Simulation summary

1. A15 V3Au [Pm-3n], As substituting for V, 1 in 24: hybrid DFT (HSE06) (remark: doubtful: it includes the strain energy of another functional's geometry) substitution energy -0.05 eV
2. rubidium calcium zinc fluoride (Rb2CaZnF6) [Fm-3m, cubic], Br(F), 1 in 24: r2SCAN+D3(BJ) (remark: doubtful: it includes the strain energy of another functional's geometry) substitution energy 3.59 eV
3. Ba3PAs [Cmmm, orthorhombic], Ge(As) (4-fold site), 1 in 6: hybrid DFT (HSE06) substitution energy 1.96 eV
4. Zr2S3Se [C2/m, monoclinic], Te(Se), 1 in 6: PET-OMat-S (machine-learned potential) (remark: doubtful: it includes the strain energy of another functional's geometry) substitution energy 0.72 eV
5. scandium titanium tin nitride (Sc2TiSnN) [P4/mmm, tetragonal], As(N), 1 in 6: SevenNet-l3i5 (machine-learned potential) substitution energy 3.46 eV
6. Ni3C [R-3c], O substituting for C, 1 in 8: N12 substitution energy -0.66 eV
7. YPtPdIn [F-43m], Cu substituting for Pt, 1 in 8: DFT (r2SCAN) substitution energy 1.51 eV
8. 4H-SnS2 [P63mc], Cd substituting for Sn, 1 in 18: rev-vdW-DF2 (remark: doubtful: it includes the strain energy of another functional's geometry) substitution energy 1.98 eV
9. intermetallic NiAu3 [C2/m, monoclinic], Zn(Ni), 1 in 8: DFT (PBEsol) substitution energy -0.83 eV
10. intermetallic Sr5Al5Sn [P-6m2, hexagonal], Pb(Al) (3-fold site), 1 in 20: rev-vdW-DF2 (remark: doubtful: it includes the strain energy of another functional's geometry) substitution energy -0.23 eV
11. barium vanadium oxide (Ba5V5O14) [P-3m1, trigonal], Bi(V) (site 2 of 3), 1 in 5: DFT (PBEsol) substitution energy 3.99 eV
12. hafnium zirconium oxide (Hf3ZrO) [P1, triclinic], C(O) (next to 5 Hf and 1 Zr), 1 in 6: DFT (r2SCAN) (remark: doubtful) substitution energy 3.67 eV
13. copper cadmium oxide (Cu2CdO4) [I41/a, tetragonal], Al(Cd), 1 in 4: DFT (PBEsol) substitution energy -3.40 eV
14. GaSF, Cd(Ga) in a sheet, 1 in 12: BLYP (remark: doubtful: it includes the strain energy of another functional's geometry) substitution energy 2.54 eV
15. BaSi7P10 [P1, triclinic], Te(P) (site 3 of 10), 1 in 20: revTPSS (remark: doubtful: it includes the strain energy of another functional's geometry) substitution energy 1.23 eV
16. A15 Ti3Pd, Au(Pd), 1 in 8: DFT (PBEsol) substitution energy -0.16 eV
17. manganese iron germanide (Mn3Fe2Ge3) [P63/mcm, hexagonal], Mo(Fe), 1 in 8: MS-B86bl (remark: doubtful: it includes the strain energy of another functional's geometry) substitution energy 0.28 eV
18. zirconium titanium germanide (ZrTiGe) [I4/mmm, tetragonal], Hf(Ti), 1 in 10: MACE-MPA-0 (machine-learned potential) substitution energy 0.35 eV
19. hafnium nickel silicide (Hf3NiSi3) [C2/m, monoclinic], Zn(Ni), 1 in 6: SevenNet-l3i5 (machine-learned potential) substitution energy 1.57 eV
20. CuPN2 [I-42d], Sn substituting for Cu, 1 in 8: DFT (r2SCAN) substitution energy 5.14 eV
21. VW2B2 [P4/mbm], Ga substituting for B, 1 in 12: DFT (PBEsol) substitution energy 2.99 eV
22. magnesium cadmium telluride (MgCd3Te4) [Pmm2, orthorhombic], Hg(Cd) (site 1 of 2), 1 in 12: DFT (r2SCAN) substitution energy 0.77 eV
23. C40 CrSi2 [P6222], Ir substituting for Si, 1 in 18: PET-OMat-S (machine-learned potential) substitution energy 0.94 eV
24. CoI2O6 [P21, monoclinic], S(O) (site 1 of 6), 1 in 24: MS0 (remark: doubtful: it includes the strain energy of another functional's geometry) substitution energy 2.49 eV